## pristine W(110), bis(cyclopentadienyl)dihydridomolybdenum adsorbed on a full inhibitor layer of acetic acid (bound by AcOH → C2H3O2* + ½ H2; 7.4 per nm²), less one molecule per cell,, 1.48 nm² supercell
rev-vdW-DF2//r2SCAN+rVV10 results
remark: not checked against measurements
molecular adsorption energy (negative if bound): -0.37 eV

## OH-terminated amorphous SiO2 (4.1 OH nm⁻²), W(CO)6 adsorbed on a full inhibitor layer of (dimethylamino)trimethylsilane (bound by SiMe3(NMe2) + H* → SiC3H9* + C2H7N; 2.8 per nm²), 1.45 nm² supercell
rev-vdW-DF2//r2SCAN+rVV10 results
remark: not checked against measurements; one patch of a glass that a learned potential made; the slab has a lower form
molecular adsorption energy (negative if bound): -0.47 eV